First-principles data

When TiSi2 [Fm-3m] is calculated with GGA-PBE (remark: doubtful: it includes the strain energy of another functional's geometry), the ΔE (vs. Fddd phase) is 699.9 meV/atom.

We ran r²SCAN+rVV10 on TiGe2 [I4/mmm] (remark: doubtful: it includes the strain energy of another functional's geometry) and found that its ΔE (vs. Fddd phase) is 189.5 meV/atom.